Simulation summary

## hexagonal SiC (4H, P6₃mc) with 1.3×10²¹ In atoms/cm³ occupying 2.78% of the C positions, neutral dopant in a periodic supercell, hexagonal site with 4 Si neighbors, undoped r2SCAN lattice parameters, 3m site symmetry, without SOC
r2SCAN meta-GGA results
remark: not checked against measurements; another form is close in energy, and other methods may prefer it
calculated mean energy of the lowest minority-spin impurity band in the gap (above the valence band edge): 1.23 eV
calculated bottom of the lowest minority-spin impurity band in the gap (above the valence band edge): 1.12 eV
calculated top of the lowest minority-spin impurity band in the gap (above the valence band edge): 1.31 eV
fractional occupancy of the lowest in-gap impurity band in the minority spin channel: 100 %
share on In of the lowest minority-spin impurity band in the gap: 32 %
weight of the lowest minority-spin in-gap impurity band on the atoms neighboring In: 27 %

## gaseous GeH3I
PBE0-D3(BJ) results
total dipole moment: 1.73 D
HOMO energy level: -7.57 eV
calculated frontier orbital energy gap: 6.30 eV
ZPE: 62.4 kJ mol⁻¹
S°_298: 284 J/(mol K)
strongest IR band position (harmonic): 814 cm^-1

## cubic BAs in F-43m, Se on As's site, charge +1, no free-carrier scattering, 1e20 defects/cm³
r2SCAN + T-matrix and Boltzmann transport results
remark: this method missed its lab check on dopants that give free carriers
phonon thermal conductivity k_ph at 300 K for a Casimir length of 20 nm: 23.9 W/(m·K)
phonon thermal conductivity k_ph at 300 K for a Casimir length of 100 nm: 98.3 W/(m·K)
phonon thermal conductivity k_ph at 300 K for a Casimir length of 1000 nm: 398 W/(m·K)

## hydrogenated amorphous silicon carbide (SiC:H) with 42% H (modelled as Si40C44H60), reaction Si-C + HF → Si-F + H-C of one molecule with one Si-C bond, at one 1.92 Å bond picked as typical, with the attacked Si bonded to 4 C, and the leaving C to 2 H and 2 Si at angles of 103°, 109° and 120° to the bond
r2SCAN+rVV10 results
remark: the glass is a bond-switching model
ΔZPE of the pre-reaction complex (vs. free molecule + bare glass): 0.07 eV
ZPE correction to ΔE_rxn (relative to the separated gas molecule and glass): 0.16 eV

## bare (0001)-oriented cobalt surface, O atom (bonded to H and C) of intact adsorbed acetic acid, adsorbate coverage of 1.19 per nm²
PBEsol ΔSCF on r2SCAN+rVV10 geometries results
BE(O 1s) relative to the Fermi edge with single-line experimental calibration: 533.62 eV

## fluorinated α-Al2O3(0001) with 10.2×10¹⁴ F/cm², ligand transfer F* + HCl → Cl* + HF, which hands Cl to a top Al atom (originally bonded to 2 O and 2 F), 1.37 nm² surface cell
RPBE//r2SCAN+rVV10 results
remark: not checked against measurements; the starting site has a lower form
initial-state adsorption energy E_ads (negative values indicate binding): 0.15 eV
reaction energy from the separated reactants to the separated products: 0.25 eV
reaction energy with products still adsorbed, relative to the separated reactants: 0.46 eV
energy of the desorbed gaseous product relative to its adsorbed state: -0.21 eV

## Ge substituting for one Ni atom at a depth of 3.8 Å in Si-terminated NiSi2(111)
rev-vdW-DF2 results
remark: this method missed its lab check on pure metals
substitution energy ΔE_sub (Ge source: solid Ge, Ni sink: bulk ferromagnetic Ni): 3.73 eV

## reaction Ir(EtCp)(cod)* → Ir(cyclo[CCH2CH2CHCHCH2CH2CH])(EtCp)* + H* on Ir(211), cod: 1,5-cyclooctadiene
rev-vdW-DF2 results
d(C–H) at the transition state for the bond being cleaved: 1.40 Å
imaginary frequency of the transition state (magnitude, rigid slab): 713 cm^-1
net Bader charge of the adsorbate at the transition state: -0.20 e
ΔZPE‡ (forward): -0.15 eV

## H transfer from adsorbed HCN to the Si/Ti-terminated C54-TiSi2(131) surface (unit cell with a < b < c) to give CN* and H*
rev-vdW-DF2 results
remark: this method missed its lab check; the surface itself rearranges
activation energy from the adsorbed reactant: 0.71 eV

## oxidation by aqueous H2O2 of the Si–Si bond in silicon modeled as a SiH2(OH)–SiH3 cluster, explicit solvation by 3 extra waters, 1 molar etchant, oxidation in more than one elementary step
r2SCAN-D4/SMD//B3LYP-D4 results
remark: this method missed its lab check; the change with temperature is unreliable
lg(k/s⁻¹) per bond from Eyring theory at 80 °C and c(etchant) = 1 mol/L: 2.7

## gallium monophosphide, phosphorus-site silicon, -1 charge state, 1 × 10²⁰ defects per cm³, excluding phonon scattering by free carriers
HSE06 (partly with r2SCAN force constants) + T-matrix and Boltzmann transport results
remark: the same calculation in r2SCAN missed its lab check on dopants that give free carriers
κ_L (300 K, defect mass perturbation only): 114 W/(m·K)

## amorphous InGaZnO4 quenched at 3 K/ps, O atom (bonded to 1 Ga and 3 Zn at 1.95 to 2.18 Å), defect-free, melt-quenched sample 2
HSE06 on r2SCAN geometries results
remark: such values missed their lab check; a learned potential made the glass
nuclear quadrupole coupling constant C_Q of ¹⁷O: -2.93 MHz

## AlB2-type niobium diboride in P6/mmm, no. 191
r2SCAN meta-GGA results
lattice parameter a: 3.1021 Å
cell parameter along the c axis: 3.3231 Å
experimental value: a = 3.089, c = 3.3 Å (ε, AlB2 type)

## bare monoclinic HfO2(001), O atom (bonded to H and C, and to 2 Hf of the surface; donating an H bond to O) of intact adsorbed EtOH, coverage 0.95 per nm²
HSE06 ΔSCF on r2SCAN+rVV10 geometries results
remark: not checked against measurements; the surface is metastable, as it has a lower form; at best metastable, as a reacted form is lower
core-level O 1s binding-energy shift (relative to O bonded to H and C in gaseous EtOH): 0.62 eV

## Sn at the (10-11)[1-210] symmetric tilt grain boundary in hcp Ru, one solute atom per 0.66 nm²
RPBE results
remark: the same calculation in r2SCAN missed its lab check
E_seg at the most favorable segregation site, relative to a substitutional site in bulk Ru (negative if bound): -0.23 eV

## gallium mononitride, fluorine interstitial, most stable configuration of each charge state
HSE06 hybrid DFT results
remark: not checked against measurements
change in defect formation energy at -1.5% volumetric strain under hydrostatic deformation, charge state -1, Fermi level at the VBM: 158 meV
change in defect formation energy at +1.5% volumetric strain under hydrostatic deformation, charge state -1, Fermi level at the VBM: -154 meV
formation energy at -2% (001) biaxial strain relative to the unstrained crystal, charge state -1, Fermi level at the valence band maximum: 254 meV
formation energy at +2% (001) biaxial strain relative to the unstrained crystal, charge state -1, Fermi level at the valence band maximum: -386 meV
formation enthalpy change of the defect in charge state -1 with uniaxial loading along [100] to -1% strain, preferred orientation, Fermi energy at the valence-band edge: 6 meV
formation enthalpy change of the defect in charge state -1 with uniaxial loading along [100] to +1% strain, preferred orientation, Fermi energy at the valence-band edge: -79 meV